{"formula": "Nb11W", "sg": "Immm", "case": "neutral Nb vacancy (site 3 of 5), 36-atom cell, Nb-rich", "xc": "DFT (PBEsol)", "defect formation energy [eV]": 3.42}
{"formula": "tetragonal RhNiP", "sg": "P4/nmm, tetragonal", "case": "aluminum substituting for nickel, 1-in-8 replacement", "xc": "DFT-LDA", "density of states within about 0.4 eV of the Fermi energy [states/eV per atom]": 0.346}
{"formula": "monoclinic Ca2Al3Si4", "sg": "P2_1, monoclinic", "case": "neutral missing aluminum atom (7-fold site), 36-atom host supercell", "xc": "DFT (PBEsol)", "density of states within about 0.4 eV of the Fermi energy [states/eV per atom]": 0.351}
{"formula": "CsRbAuCl", "sg": "R3m", "case": "(11-20) surface, 9.6 Å film", "xc": "vdW-DF-cx", "ionization energy [eV]": 4.12}